Calculated properties

compound; space group; functional; remark; energy relative to the ordered P3̄m1 structure [meV atom⁻¹]
ZrTaC₂; P3m1; r²SCAN; doubtful: it includes the strain energy of another functional's geometry; -23.96
HfMo₂N₃; P6₃/mmc; WC; doubtful: it includes the strain energy of another functional's geometry; -3.911